DFT results

vacant O site near the boundary between non-crystalline SiO2 and non-crystalline InGaZnO4 (model 2), 4.4 Å deep in the a-SiO2 layer measured from interface 1, bonded to 2 Si by HISS (remark: one site in one model; shallow levels aren't counted; a nearby site is lower; a lower state of another sort isn't counted) → stable charge state at the VBM of amorphous InGaZnO4 2 e, thermodynamically stable charge state for E_F at the a-InGaZnO4 CBM 0.00 e
oxygen-vacancy–sulfur complex near the interface of an amorphous Al2O3 film on amorphous InGaZnO4, 5.1 Å into the a-Al2O3 from interface 1 by HSE06 (remark: one site in one model; shallow levels aren't counted; includes a wider rearrangement of the stack) → stable charge state at the VBM of amorphous InGaZnO4 4 e, thermodynamically stable charge state for E_F at the a-InGaZnO4 CBM 0.00 e